According to r2SCAN+D3(BJ), a sheet of Mo2S3Te (P2/m) (3 layers) has a cleavage energy of 0.5 J/m^2.